Simulation summary

Within DFT-HSE06, triclinic ZnCu2SiSe2S2 (space group P1, No. 1) is found to have a formation enthalpy of -0.62 eV per atom.
Within DFT-r2SCAN, trigonal TiHf2N3 (space group P-3m1, No. 164) is found to have a formation enthalpy of -1.88 eV per atom.
Within DFT-r2SCAN, monoclinic NiBiO3 (space group P21/c, No. 14) is found to have a formation enthalpy of -1.14 eV per atom.
Within r²SCAN+rVV10, CdMnGa4S8 (space group P-4) is found to have a formation enthalpy of -0.88 eV per atom.